First-principles data

Calculations on a surface Hf atom (bonded to 3 O and 3 F, and to S of the adsorbate; 2.7 Å below the adsorbate-free surface's top heavy atom) beside intact adsorbed H2S on HfO2 (amorphous, 6.7 surface F per nm²) (surface coverage 0.84 nm⁻²) with HSE06 ΔSCF on r²SCAN+rVV10 geometries (remark: its lab check passed, but had no case like this; one small patch, and a learned potential made the glass; the surface is metastable, as it has a lower form; its calibration, in a metal, may not carry over; less sure for a transition metal in a compound) yield a Hf 4f7/2 binding energy (referenced to the vacuum level of the adsorbate-free surface, calibrated to one measured line) of 22.60 eV.